First-principles data

## chlorine segregated at the Cu(111)∥N-terminated wz-AlN(0001̄) coincidence interface, one solute atom per 0.72 nm², matched at 13:9 surface cells, rotated by 13.9°, AlN strained by -2.2% and -2.2%
RPBE results
remark: the same calculation in r2SCAN missed its lab check; an idealized interface, with no sites tried inside the AlN; the fracture surfaces are metastable; the conductor would break within itself first
Rice-Wang ΔW_sep per solute, solute retained on the cleaved Cu surface (< 0 embrittling): -2.57 eV

## AlH(CH₃)* on Al/Ni-terminated NiAl(110) precovered with 12.8 Al*/nm², 0.94 nm² cell
rev-vdW-DF2 results
remark: an adsorbed state may be short-lived
Bader net charge Q_ads: -0.16 e
work function shift upon adsorption: -0.09 eV
highest adsorbate normal-mode frequency (harmonic approximation): 3025 cm-1

## thermal ALD of NiSi on Ni/Si-terminated NiSi(111) from Ni(iPr-amd)2, then SiH2I2, doses: 10 Pa for 2 s then 100 Pa for 10 s, with 5 s purges, iPr-amd: N,N'-diisopropylacetamidinate
a mean-field microkinetic model on RPBE//rev-vdW-DF2 (worse than guessing on published processes) results
remark: this model missed its lab check; growth from the precursor alone may be false; the precursor already loosens a ligand as it lands; the model has no sink for the precursor's carbon, so any that stays limits growth; some by-products' volatility is assumed; no growth of NiSi; that may be false, as this functional puts deposition too far uphill
net Ni GPC at 200 °C: 0.00 atoms/nm²
net Si GPC at 200 °C: 0.00 atoms/nm²

## ScAl₇N₈ [Cm, No. 8], P_Al center, an ordered alloy, on the 2a site with 4 N neighbours at a mean 1.91 Å
r²SCAN results
number of unpaired electrons in the +2 charge state: 0.0
number of unpaired electrons in the 0 charge state: 0.0
number of unpaired electrons in the -1 charge state: 1
number of unpaired electrons in the -2 charge state: 0.0
number of unpaired electrons in the -4 charge state: 0.0
local magnetic moment on the P atom in charge state -1, within its PAW sphere: 0.29 μ_B